At the HSE06//r2SCAN+rVV10 level, a rearranged form of amorphous HfO2 with F, after adsorbing 0.8 HF per nm² (1.20 nm² cell) (remark: one patch of a glass that a learned potential made) shows a valence band maximum of the slab's upper half relative to vacuum of -8.16 eV and a LUMO energy of the top half of the slab with respect to the vacuum level of -2.77 eV.